Computed values

| formula | method | remark | activation enthalpy at 298 K (one step) [kJ/mol] | Gibbs energy of activation at 298 K and 1 bar (one step) [kJ/mol] | Gibbs energy of activation at 500 K and 1 bar (one step) [kJ/mol] | Gibbs energy of activation at 700 K and 1 bar (one step) [kJ/mol] |
|---|---|---|---|---|---|---|
| the gas-phase reaction ZnCl(OtBu) → ZnCl(OH) + Me2C=CH2 | ωB97M-V//PBE0-D3(BJ) | not checked against measurements | 244.0 | 241 | 239 | 237 |